Simulation summary

Task: estimate the rev-vdW-DF2 result for Mn_W + H adatom pair in a suspended 2H-WSe2 monolayer.
Answer: stable defect charge q (E_F = midgap) 0.00 e

Task: estimate the r²SCAN+rVV10 result for substrate-free 1L 2H-MoS2 with one Bi adatom.
Answer: stable defect charge q (E_F = midgap) 0.00 e

Q: What does r²SCAN+rVV10 give for an adatom of Sb on free-standing monolayer 2H-MoSe2?
A: The stable defect charge q (E_F = midgap) is 0.00 e.